Simulation summary

[transition-state theory on rev-vdW-DF2//r²SCAN+rVV10] amorphous SiO2 with 4.1 OH/nm², bis(ethylcyclopentadienyl)ruthenium adsorbed on a full inhibitor layer of (diethylamino)trimethylsilane (bound by SiMe3(NEt2) + H* → SiC3H9* + C4H11N; 2.8 per nm²), less one molecule per cell,, 1.45 nm² surface unit cell (remark: not checked against measurements; one patch of a glass that a learned potential made; the slab has a lower form; with estimated vibrations): Arrhenius activation energy of molecular desorption (250 °C) = 0.63 eV, log10 of the rate constant of molecular desorption in s⁻¹ (150 °C) = 10.7, log10 of the rate constant of molecular desorption in s⁻¹ (250 °C) = 12.1, log10 of the rate constant of molecular desorption in s⁻¹ (350 °C) = 13.1